DFT results

Interstitial Si in 4H-SiC (P63mc) (4H polytype, charge +1, spin 1/2, about C1 symmetry, nucleus: C with 4 Si at 1.82 to 1.89 Å, 3.71 Å from the atom with the most spin) was studied in PBEsol on HSE06 geometries (remark: this charge is never the stable one; probably depends on the cell's size; sensitive to the k-mesh), where its isotropic HFCC for ¹³C equals 40.8 MHz, its axial component b of the carbon-13 hyperfine tensor (A∥ = a + 2b) equals 0.30 MHz and its ∫(ρ↑ − ρ↓) dV over the atom's Voronoi cell equals 0.012 electrons.